Computed values

PBEsol on HSE06 geometries run on wurtzite GaN in P63mc, Ca on Ga's site next to Fe on Ga's site, charge 0, spin 2, about Cs symmetry, nucleus: Ga with 4 N at 1.94 to 1.96 Å, 3.21 Å from the atom with the most spin, mean of 2 alike finished: ⁶⁹Ga quadrupolar coupling constant CQ = 7.76 MHz, net spin within the atom's Voronoi cell = 0.016 electrons